Task: estimate the PBEsol+DMFT result for a neutral Zn vacancy (site 3 of 4) in Ta3MoZn8 [P3m1] (36-atom cell).
Answer: largest long-lived d-shell local moment in the paramagnetic state 0.094 μ_B and largest instantaneous d-shell moment m_inst 1.760 μ_B